omega-Hf by LDA -> D(E) averaged from about 0.4 eV below to about 0.4 eV above E_F 0.923 states/eV per atom
TaC (space group I4/mmm, tetragonal), -1.6% biaxial strain in the (001) plane by WC -> D(E) averaged from about 0.4 eV below to about 0.4 eV above E_F 0.308 states/eV per atom